Simulation summary

HSE06 predicts that AgPaO3 (silver protactinium oxide) [No. 62] has a computed least direct gap of 3.78 eV, a computed band gap with spin-orbit coupling of 3.42 eV, a density of 8.68 g/cm³ and an energy above competing phases of 9 meV/atom.
HSE06 predicts that ZnGeTe2 [P3m1] has a computed least direct gap of 1.57 eV.